Simulation summary

crystal & space group & method & atomic volume [Å³/atom] \\
\hline
trigonal CdMgSSe & #156 & PET-OMat-S (machine-learned potential) & 26.5 \\